- Hf4BN2 (C2/m, #12): r²SCAN, from the optical spectrum plasma energy of the free electrons 3.44 eV
- BaLa8Co4 (I4/m): r²SCAN, from the optical spectrum plasma energy of the free electrons 1.99 eV
- Ta3B2 (P4/mbm, #127): r²SCAN, from the optical spectrum plasma energy of the free electrons 4.76 eV
- Sr2RhGa (R3m, #160): r²SCAN, from the optical spectrum plasma energy of the free electrons 3.84 eV
- ScMn6Ge6 (P6/mmm): r²SCAN, from the optical spectrum plasma energy of the free electrons 2.08 eV
- Mn3Pd7 (Cmmm, #65): r²SCAN+rVV10, from the optical spectrum plasma energy of the free electrons 4.23 eV
- Sc2BiSe (P-6m2, #187): r²SCAN+rVV10, from the optical spectrum plasma energy of the free electrons 3.09 eV
- Sc4TiN5 (I4/mmm, #139): r²SCAN+rVV10, from the optical spectrum plasma energy of the free electrons 3.58 eV
- Y2Co2Zn (Immm, #71), wavelength: 555, thickness: 200: PBEsol, from the optical spectrum plasma energy of the free electrons 2.73 eV
- Hf3C2O (C2/m): r²SCAN, from the optical spectrum plasma energy of the free electrons 4.60 eV
- Ti2Mo4Si5 (Ibam, #72): r²SCAN, from the optical spectrum plasma energy of the free electrons 2.59 eV
- Zr5MnSb2 (I4/mcm): r²SCAN, from the optical spectrum plasma energy of the free electrons 2.23 eV
- Pt2Si (I4/mmm), wavelength: 633, thickness: 10: r²SCAN, from the optical spectrum plasma energy of the free electrons 7.42 eV
- Fe7Ni5 (Cmmm, #65): r²SCAN, from the optical spectrum plasma energy of the free electrons 6.30 eV
- La4IrSe3 (R-3m, #166): r²SCAN+rVV10, from the optical spectrum plasma energy of the free electrons 3.41 eV
- HfTi4Te10 (P-3m1): r²SCAN+rVV10, from the optical spectrum plasma energy of the free electrons 2.52 eV